First-principles data

Q: What does r2SCAN+U+rVV10 give for Cs₂RbMn₃Cl₉ in R3̄m, no. 166?
A: The cell volume per atom is 26.9 Å³ per atom.

Task: estimate the r2SCAN meta-GGA result for PtZn2Ga8 in C2/m.
Answer: cell volume per atom 18.0 Å³ per atom